Calculated properties

Ti(cyclo[CCHCHCHCH])Cl3 adsorbed on Si/Ti-terminated C54-TiSi2(131) (axes a < b < c) / rev-vdW-DF2 (remark: an adsorbate's ring lies on the surface, and has nearly left its metal; close to its periodic image, so may depend on the cell's size; some starts fell apart, so it may be short-lived) / r_max(C–C), adsorbate-internal bonds 1.48 Å / max. Ti-Cl bond length (adsorbate) 2.42 Å
cyclo[CH2CH2CH2CH2CH2] adsorbed on Al/Cu-terminated θ-CuAl2(101) / rev-vdW-DF2 / r_max(C–C), adsorbate-internal bonds 1.55 Å